crystal; case; theory; remark; interaction energy at a separation of 1.8 Å [eV]; interaction energy at a separation of 2 Å [eV]; interaction energy at a separation of 2.2 Å [eV]; interaction energy at a separation of 2.4 Å [eV]; interaction energy at a separation of 2.6 Å [eV]
single gas-phase pair of neutral Mo and Pb atoms; lowest electronic state found, relative to the separate atoms; scalar-relativistic MP2; "not checked against measurements; lacks spin-orbit coupling, which matters here"; 10.44; 3.653; 0.795; -0.433; -1.009